{"compound": "Ta₂CdCl₆", "space_group": "No. 12", "method": "rVV10", "average distance from the Ta site to its 6 nearest neighbors [Å]": 2.521}
{"compound": "TaP₄", "space_group": "No. 15", "method": "DFT (PBEsol)", "average distance from the Ta site to its 6 nearest neighbors [Å]": 2.479}